DFT results

Q: What does r2SCAN with HSE06 band edges give for Eu substituting for Ca (Eu_Ca) in ZnCaOS (P63mc) (in the growth environment that most promotes this defect)?
A: The E_form (E_F at midgap) is 0.03 eV.

Task: estimate the r2SCAN+rVV10 result for a (010)-oriented surface of Hg2(H4TeO6)(H6TeO6)·2H2O (P-1) (top layer O, then H (out of HO), H, O (out of HO), O, H (out of HO), H2Te, O (out of HO) and O and, on the other side, top layer H (out of HO), then O (out of HO), H (out of HO), H, O (out of HO) and O).
Answer: isotropic part of the mean tensile surface stress 0.4 N/m

Q: What does r2SCAN give for the (001) surface of Mg5Si2O8F2 (P21/c) (ending in O over MgO)?
A: The Δz of surface O (positive away from the slab center) is -0.18 Å.

Task: estimate the DD-RSH-CAM result for an O-site vacancy (V_O) in AuAgO2 (P21/c).
Answer: transition level ε(0/-1) measured from the VBM 1.53 eV, transition level ε(0/-1) measured down from the CBM 0.76 eV, transition level ε(-1/-2) measured from the VBM 2.05 eV and transition level ε(-1/-2) measured down from the CBM 0.25 eV

Task: estimate the r2SCAN+rVV10 result for a (100)-oriented surface of In4Se3S2 (C2/m) (top layer half a layer of Se, then In).
Answer: directionally averaged tensile surface stress 0.7 N/m

Q: What does r2SCAN give for a neutral Ba vacancy in BaTi4O9 (Pmmn) (Ba-rich)?
A: The E_f is 9.57 eV.

Q: What does r2SCAN give for the (010) surface of Ba2SrTi3O9 (Cmm2) (ending in half a plane of O over BaTiO, 2 O and SrTiO)?
A: The surface energy per unit area is 1.13 J/m².

Q: What does PBE0 give for Be on Ga's site next to In on Ga's site in β-Ga2O3 (C2/m)?
A: The binding energy for Be_Ga^+1 + In_Ga^0 → (Be_Ga-In_Ga)^+1 (positive means attraction) is 0.05 eV, the binding energy for Be_Ga^0 + In_Ga^0 → (Be_Ga-In_Ga)^0 (positive means attraction) is 0.04 eV and the binding energy for Be_Ga^-1 + In_Ga^0 → (Be_Ga-In_Ga)^-1 (positive means attraction) is 0.08 eV.

Task: estimate the HSE06 result for the Al–Y complex (Al_Hf–Y_Zr) in ZrHfO4 (Pc) (ordered alloy phase) (remark: the host may rearrange around Al_Hf–Y_Zr(0); shallow levels aren't counted).
Answer: highest stable charge state 0 e

Task: estimate the r2SCAN result for the (100) surface of TbCrO4 (I41/amd) (ending in O over TbCrO2).
Answer: Δz of surface O (positive away from the slab center) -0.02 Å

Task: estimate the HSE06 result for F substituting for O (F_O) in Au2BaO4 (I41/a).
Answer: transition level ε(+1/0) measured from the VBM 1.70 eV and transition level ε(+1/0) measured down from the CBM 1.39 eV

Task: estimate the r2SCAN result for the (001) surface of ZrGe2 (Cmcm) (ending in half a plane of ZrGe2 over ZrGe2).
Answer: directionally averaged tensile surface stress 1.8 N/m